Calculated properties

Al₂IrMn(101) (No. 123) by r²SCAN => vacuum work function 4.1 eV